monoclinic ZrO2 (P21/c), N on O's site next to Ta on Zr's site, charge -1, spin 1/2, on the O site with 4 Zr at a mean 2.21 Å, about C1 symmetry, nucleus: Zr with 6 O at 2.08 to 2.29 Å and 1 N at 2.12 Å, 3.93 Å from the atom with the most spin
functional: r²SCAN on HSE06 geometries
remark: hardly checked against measurements for such a metal; the isotropic part is numerically unsure by about 3 MHz; the isotropic part lacks core polarization; in a test radical the isotropic part was over 25% off the all-electron value
⁹¹Zr isotropic hyperfine coupling constant: -1.83 MHz